DFT results

a free-standing (-111) film of 6 cation layers cut from monoclinic (P21/c) ZrO2 (bare, doped with 2 Gd for Zr and 1 O vacancy per 44 Å² cell, dopants in the second cation layer) was studied in r²SCAN+rVV10 (remark: this method missed its lab check; includes a move of the O vacancy to the surface), where its segregation energy E_seg relative to the centre of the film (negative if favourable) equals -0.545 eV per Gd.